Calculated properties

DFT-PBE predicts that a (0001) slab of tellurium-I (film thickness 4.0 Å) has a work function of 4.12 eV. In experiments on Te (hexagonal, P3121), the work function is 4.95 eV. DFT-PBE predicts that a (001) slab of C54-titanium disilicide (film thickness 10.7 Å) has a work function of 3.68 eV. Experiment gives TiSi2 (Fddd) a work function of 3.95 eV. DFT-PBE predicts that a film with its surfaces parallel to the (100) planes of ordered W0.8Mo0.2 (thickness ≈ 13 Å, indexed as {211} in the underlying cubic cell, Ru substituted for the outermost W) has a work function of 4.60 eV. DFT (LDA) gives the (001) surface of rock-salt ScN (space group Fm-3m) (11.2 Å film) a work function of 3.88 eV. PBE+D3(BJ) predicts that a two-dimensional (2D) nanosheet of orthorhombic tantalum nickel selenide (1-layer) has a work function of 4.91 eV. DFT-PBEsol gives a (110) slab of tetragonal Fe5PtNi4 (space group No. 123) (film thickness 3.6 Å) a work function of 4.82 eV. DFT (LDA) predicts that Cl substituting for Se in a sheet of TaSe2 (12.5% Cl) (remark: doubtful) has a work function of 5.50 eV. DFT-PBEsol gives a two-dimensional (2D) nanosheet of MgFeClI2Br a work function of 5.04 eV. DFT-PBE predicts that a (010) slab of orthorhombic Nb2SC (space group No. 44) (film thickness 6.4 Å) has a work function of 4.89 eV. revTPSS predicts that a (10-10) slab of trigonal Al2InN3 (space group No. 164) (film thickness 13.1 Å) has a work function of 4.46 eV. DFT-PBEsol gives a (11-20) slab of hexagonal ordered Mo0.5W0.5N (space group No. 187) (film thickness 4.3 Å) a work function of 4.33 eV. DFT-PBE gives a (001) film of Cu (about 11 Å thick) a work function of 4.46 eV.